[SCAN+rVV10] Si₅CSn₄ [R3m, No. 160], under 3 GPa pressure: electronic DOS in a window of about ±0.2 eV centered on the Fermi energy = 0.064 states/eV per atom
[WC] AlSb2GaN4 [I-4]: electronic DOS in a window of about ±0.2 eV centered on the Fermi energy = 0.293 states/eV per atom
[HSE06] TaMoNiAl [F4̄3m, No. 216], under uniaxial strain of +1.5% in the [001] direction, other dimensions fixed: electronic DOS in a window of about ±0.2 eV centered on the Fermi energy = 0.057 states/eV per atom
[r2SCAN] HfAuZn₄ [P6/mmm, No. 191], under uniaxial strain of -2.4% in the [0001] direction, other dimensions fixed: electronic DOS in a window of about ±0.2 eV centered on the Fermi energy = 0.325 states/eV per atom, axial stress under uniaxial loading (tensile positive) = -5.509 GPa
[LDA (VWN)] Nb₆MnMg [Pm3̄, No. 200], ε_[111] = -0.8%, uniaxial (remark: doubtful): electronic DOS in a window of about ±0.2 eV centered on the Fermi energy = 0.765 states/eV per atom
[r2SCAN] Ni2Ag2In5Bi [P3m1], at 2 GPa (remark: doubtful): electronic DOS in a window of about ±0.2 eV centered on the Fermi energy = 0.447 states/eV per atom
[TM] V₂Cr₂C₃ [C2/m, No. 12], +0.5% equibiaxial strain in (001): electronic DOS in a window of about ±0.2 eV centered on the Fermi energy = 0.663 states/eV per atom
[PBEsol] Co₆PtNi [C2/m, No. 12], ε_[100] = +1.2%, uniaxial: electronic DOS in a window of about ±0.2 eV centered on the Fermi energy = 1.080 states/eV per atom, spin polarization near the Fermi level = -69.98 %, highest spin moment of any atom = 1.743 Bohr magnetons, strain energy = 1.351 meV atom⁻¹, axial stress under uniaxial loading (tensile positive) = 2.983 GPa
[PBEsol] PbZnTe₂ [P4/mmm, No. 123]: electronic DOS in a window of about ±0.2 eV centered on the Fermi energy = 0.299 states/eV per atom, average v_F = 6.231 10⁵ m/s
[LDA] ordered Sn₀.₅Ge₃.₅C [I4̄m2, No. 119], ε_[100] = +1.5%, uniaxial (remark: doubtful): electronic DOS in a window of about ±0.2 eV centered on the Fermi energy = 0.160 states/eV per atom
[r2SCAN+D3(BJ)] CdI2-type HfTe₂, -2.4% equibiaxial strain in (0001): electronic DOS in a window of about ±0.2 eV centered on the Fermi energy = 0.236 states/eV per atom, average v_F = 4.764 10⁵ m/s, strain energy = 11.22 meV atom⁻¹, average in-plane stress (σ_xx + σ_yy)/2 (tensile > 0) = -2.472 GPa
[PBEsol] IrPtCu₃Al₅ [P4mm, No. 99]: electronic DOS in a window of about ±0.2 eV centered on the Fermi energy = 0.362 states/eV per atom